PbHg₃S₃Te (space group Pmn2₁) by LDA → hole effective mass (harmonic mean over directions) 0.494 m0
silver lead chloride Ag₂PbCl₄ (space group C2/m) by WC → average electron effective mass 0.75 m0
CaRb₂Cl₂I₂ (space group I4/mmm), -1% biaxial strain in the (001) plane by r2SCAN → out-of-plane strain normal to (001) 0.416 %
tantalum molybdenum oxide Ta₂MoO₈ (space group Cmm2), on the lattice of V2MoO8 by HSE06+BSE → exciton binding energy (lowest direct state) 0.620 eV
ordered Zr₂BTe₀.₅Se₀.₅ (space group P6̄m2) by PBEsol → lowest Γ-point phonon frequency excluding acoustic modes (imaginary reported as negative) 96.86 cm-1, ρph(300 K) in the ab plane 32.58 μΩ cm, c-axis electron-phonon resistivity at 300 K 78.42 μΩ cm, total EPC strength λ 0.492, electronic MFP λe (T = 300 K) 4.108 nm
PtZrHfTeS₅ (space group Cm) by PET-OMAD-S (machine-learned potential) (remark: doubtful: it includes the strain energy of another functional's geometry) → alloy formation enthalpy from the Cm parent compounds HfZrPtS₆ and HfZrPtTe₆ -6.902 meV atom⁻¹
B₂NP (space group Pmc2₁) by TASK → average electron effective mass 0.25 m0
zinc-blende GaAs, +3% uniaxial strain along [001] by PET-OMat-S (machine-learned potential) → strain energy 5.103 meV atom⁻¹, uniaxial stress (tension positive) 2.283 GPa